{"formula": "4H-SiC", "case": "complex of P replacing Si and a F interstitial defect, 4H polytype, charge +1, spin 1/2, on the quasi-cubic site of Si, about C1 symmetry, nucleus: Si with 4 C at 1.83 to 1.88 Å, 1.83 Å from the atom with the most spin", "xc": "DFT-HSE06", "remark": "this charge is never the stable one; the isotropic part lacks core polarization", "weakest principal silicon-29 hyperfine coupling [MHz]": 31.6, "²⁹Si principal hyperfine coupling constant (intermediate in magnitude) [MHz]": 32.1, "silicon-29 hyperfine interaction along the principal axis of strongest coupling [MHz]": 34.0}
{"formula": "diamond cubic Si", "sg": "#227", "case": "complex of a substitutional Se dopant and a Cl interstitial defect, charge 0, spin 1/2, about Cs symmetry, nucleus: Si with 4 Si at 2.36 to 2.37 Å, 5.84 Å from the atom with the most spin, mean of 2 alike", "xc": "DFT-HSE06", "remark": "probably depends on the cell's size; sensitive to the k-mesh; the isotropic part lacks core polarization", "weakest principal silicon-29 hyperfine coupling [MHz]": -21.4, "²⁹Si principal hyperfine coupling constant (intermediate in magnitude) [MHz]": -21.5, "silicon-29 hyperfine interaction along the principal axis of strongest coupling [MHz]": -22.0}